{"compound": "atomic O adsorbed on Ru(0001) precovered with 5.9 O per nm²", "system": "1.02 nm² cell", "method": "RPBE//rev-vdW-DF2", "remark": "the same calculation in rev-vdW-DF2 missed its lab check on clean surfaces", "formation energy relative to H2O(g) and H2(g) [eV]": 0.50, "adsorption energy penalty vs. the clean surface (positive = weaker binding) [eV]": 0.68}
{"compound": "CH3C(CH)CH(ads) on Mo(321)", "method": "RPBE//rev-vdW-DF2", "remark": "the same calculation in rev-vdW-DF2 missed its lab check", "formation energy relative to CH4(g) and H2(g) [eV]": 3.38}
{"compound": "CH2CHCH adsorbed on Si-terminated tetragonal MoSi2(112)", "method": "RPBE//rev-vdW-DF2", "remark": "the same calculation in rev-vdW-DF2 missed its lab check", "formation energy relative to CH4(g) and H2(g) [eV]": 3.32}
{"compound": "F_O defect in amorphous InGaZnO4", "system": "O position, pre-defect bond distances (Å): 1.97 (Zn), 2.01 (Ga), 2.11 (In), 2.54 (In), EC − EF = 0, ref. ½F2 and ½O2", "method": "HSE06 hybrid DFT", "remark": "a learned potential made the glass; not checked against measurements; one site in one model", "E^f (q = +1) [eV]": -1.10}